Formula & Space group & Method & Result \\
\hline
Na3MnGa3O8 & R-3m & r2SCAN+U shifted to the HSE06 gap & n(E ⊥ c) at 589 nm 2.00; refractive index nc at 589 nm 1.83 \\
NaLi3MnH6 & R-3m & r2SCAN shifted to the HSE06 gap & n(E ⊥ c) at 589 nm 1.84; refractive index nc at 589 nm 1.85 \\
C₃₀H₃₉N₃O₇ & P1 & r2SCAN+rVV10 shifted to the HSE06 gap & index of refraction at 589 nm along a principal axis tilted 54° from b 1.57; n(589 nm) at 33° from the a axis 1.69; n at 589 nm along the indicatrix axis 28° from the crystallographic c axis 1.71 \\
Sr2TbInS5 & Cmc21 & r2SCAN shifted to the HSE06 gap & refractive index for 589 nm light polarised parallel to the a-axis 2.47; refractive index along the b axis at 589 nm 2.46; refractive index nc at 589 nm 2.48 \\
RaCrTeO₆ & C2 & r2SCAN shifted to the HSE06 gap & n at 589 nm along the indicatrix axis 26° from the crystallographic c axis 1.88; index of refraction at 589 nm along a principal axis tilted 11° from b 1.99; n(589 nm) at 29° from the a axis 2.03 \\
TlH₂SCl & Pmma & r2SCAN+rVV10 shifted to the HSE06 gap & refractive index for 589 nm light polarised parallel to the a-axis 2.01; refractive index along the b axis at 589 nm 2.01; refractive index nc at 589 nm 1.96 \\
Ag2NbO2(PO4) & C2/m & r2SCAN shifted to the HSE06 gap & refractive index along the b axis at 589 nm 1.93; n at 589 nm along the indicatrix axis 27° from the crystallographic c axis 1.99; n(589 nm) at 24° from the a axis 2.08 \\
C₉H₁₀BrIO & P1̄ & r2SCAN+rVV10 shifted to the HSE06 gap & n(589 nm) at 60° from the a axis 1.60; n(589 nm) at 36° from the a axis 1.94; n at 589 nm along the indicatrix axis 33° from the crystallographic c axis 2.19 \\
C₂H₈Li₂N₁₀O₃ & P1̄ & r2SCAN+rVV10 shifted to the HSE06 gap & refractive index nearly perpendicular to (100) at a wavelength of 589 nm 1.59; index of refraction at 589 nm along a principal axis tilted 29° from b 1.65; n at 589 nm along the indicatrix axis 36° from the crystallographic c axis 1.79 \\
HoAlTeO₆ & P3̄1c & r2SCAN shifted to the HSE06 gap & n(E ⊥ c) at 589 nm 1.86; refractive index nc at 589 nm 1.83 \\
technetium tetrabromide & P2/c & r2SCAN+rVV10 shifted to the HSE06 gap & n(589 nm) at 25° from the a axis 2.63; refractive index along the b axis at 589 nm 2.80; n at 589 nm along the indicatrix axis 43° from the crystallographic c axis 2.80 \\
C₁₂H₁₀N₁₀Zn & P1̄ & r2SCAN+rVV10 shifted to the HSE06 gap & n(589 nm) at 23° from the a axis 1.60; n at 589 nm along the indicatrix axis 32° from the crystallographic c axis 1.95; index of refraction at 589 nm along a principal axis tilted 19° from b 2.03 \\
Cs₂KPaS₄ & P2/m & r2SCAN+rVV10 shifted to the HSE06 gap & n(589 nm) at 48° from the a axis 2.07; refractive index along the b axis at 589 nm 2.24; n at 589 nm along the indicatrix axis 31° from the crystallographic c axis 2.30 \\
Al2WO6 & P-31m & r2SCAN shifted to the HSE06 gap & n(E ⊥ c) at 589 nm 2.24; refractive index nc at 589 nm 2.38 \\
YTiSbO₆ & P3̄1c & r2SCAN shifted to the HSE06 gap & n(E ⊥ c) at 589 nm 2.08; refractive index nc at 589 nm 1.97 \\
C₈H₈N₆O₃ & P1̄ & r2SCAN+rVV10 shifted to the HSE06 gap & index of refraction at 589 nm along a principal axis tilted 26° from b 1.51; n(589 nm) at 37° from the a axis 1.93; index of refraction at 589 nm almost perpendicular to the ab-plane 2.27 \\
HfS₂Br₂ & P1̄ & r2SCAN+rVV10 shifted to the HSE06 gap & n at 589 nm along the indicatrix axis 16° from the crystallographic c axis 2.31; n(589 nm) at 20° from the a axis 2.39; index of refraction at 589 nm along a principal axis tilted 17° from b 2.41 \\
C₂₆H₂₄CuN₆O₆ & P1̄ & r2SCAN+rVV10 shifted to the HSE06 gap & index of refraction at 589 nm along a principal axis tilted 31° from b 1.54; n(589 nm) at 47° from the a axis 1.82; n at 589 nm along the indicatrix axis 28° from the crystallographic c axis 1.93 \\
Sr₂GaSbO₆ & I4/m & r2SCAN shifted to the HSE06 gap & n(E ⊥ c) at 589 nm 1.96; refractive index nc at 589 nm 1.97 \\
C15H13ClN2O2S & P-1 & r2SCAN+rVV10 shifted to the HSE06 gap & index of refraction at 589 nm along a principal axis tilted 43° from b 1.60; index of refraction at 589 nm along a principal axis tilted 49° from b 2.06; n(589 nm) at 40° from the a axis 2.15 \\
Rb2CeCuCl8 & P-1 & r2SCAN+rVV10 shifted to the HSE06 gap & n(589 nm) at 18° from the a axis 1.76; index of refraction at 589 nm along a principal axis tilted 35° from b 1.88; index of refraction at 589 nm almost perpendicular to the ab-plane 1.96 \\
Ag₂MgFeF₇ & Imma & r2SCAN+U shifted to the HSE06 gap & refractive index for 589 nm light polarised parallel to the a-axis 1.63; refractive index along the b axis at 589 nm 1.61; refractive index nc at 589 nm 1.64 \\
ScInSe2 & R3m & r2SCAN+rVV10 shifted to the HSE06 gap & n(E ⊥ c) at 589 nm 3.73; refractive index nc at 589 nm 4.16 \\
Fe5Ti3O12 & P1 & r2SCAN+U shifted to the HSE06 gap & n(589 nm) at 33° from the a axis 2.51; index of refraction at 589 nm almost perpendicular to the ab-plane 2.65; index of refraction at 589 nm along a principal axis tilted 39° from b 2.68 \\